First-principles data

| Crystal | Symmetry | System | Theory | Remark | Result |
|---|---|---|---|---|---|
| gallium nitride | P6_3mc | ordered Si-for-N substitution (1 per 8 N sites), WZ structure, P3m1 Ga8N7Si cell, charge state q = 0, tension ∥ [0001], other σij = 0 | RPBE | - | true stress at 1% tensile strain 2.49 GPa; true stress at 2.5% tensile strain 6.09 GPa; true stress at 5% tensile strain 11.4 GPa; true stress at 6.2% tensile strain 13.5 GPa; true stress at 7.5% tensile strain 15.2 GPa; true stress at 8.6% tensile strain 16.2 GPa |
| aluminum nitride | P6_3mc | ordered Ca-for-Al substitution (1 per 8 Al sites), wurtzite structure, neutral Al7CaN8 cell of symmetry Cm, in tension along [0001], other stresses relaxed | r²SCAN | the cell distorts with no load, and only one orientation of that was followed | true stress at 1% tensile strain 2.95 GPa; true stress at 2.5% tensile strain 7.44 GPa; true stress at 5% tensile strain 14.8 GPa; true stress at 7.5% tensile strain 21.6 GPa; true stress at 10% tensile strain 27.4 GPa; true stress at 11.7% tensile strain 29.8 GPa |
| Ir | Fm-3m | in tension along [210], other stresses relaxed | GGA-PBEsol | - | true stress at 1% tensile strain 5.54 GPa; true stress at 2.5% tensile strain 13.1 GPa; true stress at 5% tensile strain 23.4 GPa; true stress at 7.5% tensile strain 30.7 GPa |
| germanium | Fd-3m | strained along the (100) plane normal, no lateral cell relaxation | r²SCAN | - | true stress at 18% tensile strain 15.5 GPa; true stress at 21% tensile strain 16.6 GPa; true stress at 24% tensile strain 17.5 GPa; true stress at 27% tensile strain 18.1 GPa; true stress at 30% tensile strain 18.3 GPa; true stress at 33% tensile strain 18.2 GPa |
| Ta | Im-3m | under a constant hydrostatic pressure of 4 GPa, in tension along [100], other stresses relaxed, stress and strain counted from the hydrostatic state | GGA-PBEsol | - | true stress at 1% tensile strain 1.68 GPa; true stress at 2.5% tensile strain 4.15 GPa; true stress at 5% tensile strain 7.74 GPa; true stress at 7.5% tensile strain 10.5 GPa; true stress at 10% tensile strain 13.0 GPa; true stress at 12.5% tensile strain 14.9 GPa |
| LiNbO3 | R3c | LiNbO3-type structure, in uniaxial strain normal to (11-20), lateral lattice held | GGA-PBEsol | - | true stress at 12% tensile strain 9.53 GPa; true stress at 15% tensile strain 9.18 GPa |
| molybdenum | Im-3m | strained along the (100) plane normal, no lateral cell relaxation | GGA-PBEsol | past the first instability in r2SCAN | true stress at 12% tensile strain 39.1 GPa; true stress at 15% tensile strain 43.3 GPa; true stress at 18% tensile strain 45.4 GPa; true stress at 21% tensile strain 46.2 GPa; true stress at 24% tensile strain 46.5 GPa; true stress at 27% tensile strain 46.5 GPa |
| titanium aluminide | P4/mmm | L10 structure, in tension along [001], other stresses relaxed | r²SCAN | - | true stress at 1% tensile strain 1.32 GPa; true stress at 2.5% tensile strain 3.30 GPa; true stress at 5% tensile strain 6.56 GPa; true stress at 7.5% tensile strain 9.62 GPa; true stress at 10% tensile strain 12.4 GPa; true stress at 12.5% tensile strain 15.1 GPa |
| Ga2O3 | C2/m | β-gallia-type structure, axes b < c < a, β = 104°, in tension along [101], other stresses relaxed | GGA-PBEsol | - | true stress at 11.9% tensile strain 11.8 GPa; true stress at 12.2% tensile strain 11.7 GPa; true stress at 12.5% tensile strain 11.4 GPa; true stress at 12.8% tensile strain 11.1 GPa; true stress at 13.1% tensile strain 10.6 GPa; true stress at 13.8% tensile strain 9.62 GPa |
| silicon | Fd-3m | tensile loading in the [110] direction, uniaxial stress state | GGA-PBEsol | - | true stress at 15% tensile strain 15.6 GPa; true stress at 17.5% tensile strain 16.5 GPa; true stress at 18.4% tensile strain 16.5 GPa; true stress at 20% tensile strain 16.4 GPa; true stress at 22.5% tensile strain 15.7 GPa |
| platinum dialuminide | Fm-3m | fluorite structure, uniaxial tension along [100], all other stress components relaxed | r²SCAN | past the first instability in r2SCAN | true stress at 55% tensile strain 39.0 GPa; true stress at 57.5% tensile strain 38.8 GPa; true stress at 60% tensile strain 38.4 GPa; true stress at 62.5% tensile strain 37.7 GPa |
| titanium nitride | Fm-3m | strained along the (111) plane normal, no lateral cell relaxation | r²SCAN | - | true stress at 1.2% tensile strain 6.38 GPa; true stress at 3% tensile strain 15.4 GPa; true stress at 6% tensile strain 29.0 GPa; true stress at 9% tensile strain 41.1 GPa; true stress at 12% tensile strain 51.8 GPa |
| Ru | P63/mmc | in tension along [2-1-10], other stresses relaxed | GGA-PBEsol | - | true stress at 13.8% tensile strain 31.7 GPa; true stress at 15% tensile strain 30.0 GPa |
| Cu | Fm-3m | in uniaxial strain normal to (110), lateral lattice held | RPBE | past the first instability in r2SCAN | true stress at 37.5% tensile strain 17.2 GPa; true stress at 38.2% tensile strain 17.2 GPa; true stress at 39% tensile strain 17.2 GPa; true stress at 39.8% tensile strain 17.2 GPa; true stress at 40.5% tensile strain 17.2 GPa; true stress at 42% tensile strain 17.2 GPa |
| cobalt disilicide | Fm-3m | fluorite structure, [100] tension at a constant hydrostatic pressure of 8 GPa, other stress components relaxed, stress and strain relative to the hydrostatic state | GGA-PBEsol | past the first instability in r2SCAN | true stress at 15% tensile strain 17.9 GPa; true stress at 17.5% tensile strain 20.3 GPa; true stress at 20% tensile strain 23.0 GPa; true stress at 22.5% tensile strain 26.3 GPa; true stress at 25% tensile strain 29.6 GPa; true stress at 27.5% tensile strain 32.6 GPa |
| Al | Fm-3m | in uniaxial strain normal to (100), lateral lattice held | RPBE | - | true stress at 1.2% tensile strain 1.25 GPa; true stress at 3% tensile strain 2.92 GPa; true stress at 6% tensile strain 5.21 GPa; true stress at 9% tensile strain 6.96 GPa; true stress at 12% tensile strain 8.31 GPa; true stress at 15% tensile strain 9.36 GPa |